Calculated properties

formula; space group; case; method; remark; result
(110)-oriented FeLuNO surface; No. 123; 9.2 Å slab; DFT-r2SCAN; -; "average DOS within approximately ±0.2 eV of the Fermi level 0.374 states/eV per atom; spin polarization near the Fermi level -99.99 %; maximum spin magnetic moment on a single atom 3.576 μ_B"
Al3PtY3Si2; No. 189; -; DFT-r2SCAN; -; "average DOS within approximately ±0.2 eV of the Fermi level 0.369 states/eV per atom; arithmetic mean of the Voigt and Reuss shear moduli 68.52 GPa; modulus of elasticity (Hill average) 169.0 GPa; second-order elastic constant C11 166.8 GPa; second-order elastic constant C12 70.61 GPa; second-order elastic constant C13 67.33 GPa"
La3Al3Si; Imm2; (010) surface, 11.0 Å film; HSE12+SOC; -; average DOS within approximately ±0.2 eV of the Fermi level 0.508 states/eV per atom
(100)-oriented CoFe3 surface; No. 129; 4.2 Å slab; DFT-PBEsol; -; "average DOS within approximately ±0.2 eV of the Fermi level 1.271 states/eV per atom; spin polarization near the Fermi level -68.83 %; maximum spin magnetic moment on a single atom 2.953 μ_B"
Al5S8; F-43m; (001) surface, 14.7 Å film; DFT-PBEsol; -; average DOS within approximately ±0.2 eV of the Fermi level 0.406 states/eV per atom
(10-10)-oriented NiPt5 surface; No. 189; 4.1 Å slab; DFT-r2SCAN; -; "average DOS within approximately ±0.2 eV of the Fermi level 1.060 states/eV per atom; spin polarization near the Fermi level -44.78 %; maximum spin magnetic moment on a single atom 1.181 μ_B"
(10-10)-oriented Ni2SrGe surface; No. 166; 9.4 Å slab; DFT-PBEsol; doubtful; average DOS within approximately ±0.2 eV of the Fermi level 0.819 states/eV per atom
(001)-oriented NiCoFe surface; No. 62; 11.2 Å slab; DFT-HSE06; -; "average DOS within approximately ±0.2 eV of the Fermi level 0.231 states/eV per atom; spin polarization near the Fermi level -20.32 %; maximum spin magnetic moment on a single atom 3.432 μ_B"
(001)-oriented Ni2TiHf2 surface; No. 71; 12.6 Å slab; DFT-r2SCAN; -; average DOS within approximately ±0.2 eV of the Fermi level 1.179 states/eV per atom
(111)-oriented L12 Rh3Ta surface; No. 221; 13.3 Å slab; r2SCAN+SOC; -; average DOS within approximately ±0.2 eV of the Fermi level 0.756 states/eV per atom
CaPtPdGa5; Imm2; (100) surface, 9.8 Å film; DFT-r2SCAN; -; average DOS within approximately ±0.2 eV of the Fermi level 0.390 states/eV per atom
RhIr2; No. 164; -; DFT-HSE06; -; "average DOS within approximately ±0.2 eV of the Fermi level 0.751 states/eV per atom; average electron speed at the Fermi level 7.837 10⁵ m/s"